gas-phase ligand exchange Ir(Me-amd)(CO)2 + Si2H6 → IrH(CO)2 + CH3NC(CH3)N(CH3)SiH2SiH3, Me-amd: N,N'-dimethylacetamidinate; ωB97X-D3(BJ); newly formed Ir–H bond distance in product 1 1.54 Å; Ir-H Mayer BO (bond formed, product 1) 0.97; Hirshfeld charge of Ir in the first product -0.01 e; length of the new silicon–nitrogen bond in the second reaction product 1.77 Å; Mayer bond order of the second product's new silicon–nitrogen bond 1.12; Hirshfeld (stockholder) charge on the reaction-centre Si of the second product 0.25 e
pre-reaction complex for the gas-phase abstraction reaction IrH(PF3)4 + NH2 → Ir(PF3)4 + NH3, spin multiplicity 2; ωB97X-D3(BJ); d(Ir–H) for the bond broken by the reaction 1.62 Å; Mayer bond order (MBO) of the Ir–H bond cleaved during the reaction 0.72; N-H bond distance (bond that forms during the reaction) 3.29 Å; Mayer bond order (MBO) of the N–H bond created during the reaction 0.00